Computed values

1. Si dangling-bond defect of the Si_2O≡Si type near the interface of SiO2 on Si(001), 1.2 Å into the Si from interface 1, total charge +1, reaction: Si-H + H on an anion → bare Si + H2: HSE (remark: one path at one site in one model; this method missed its lab check) reverse barrier 0.57 eV
2. gaseous AlMe2I, name: iododimethylaluminium: binary-encounter-Bethe (BEB) theory on Hartree-Fock orbitals with an ωB97M-V threshold (remark: this method missed its lab check) peak total electron-impact ionization cross section 14.2 Å²